We ran RPBE on Y at the Σ3 (111)[1-10] symmetric tilt grain boundary in fcc Cu (one solute atom per 0.66 nm²) (remark: the same calculation in r2SCAN missed its lab check) and found that its E_seg,min (from a bulk Cu substitutional site, negative if bound) is 0.07 eV.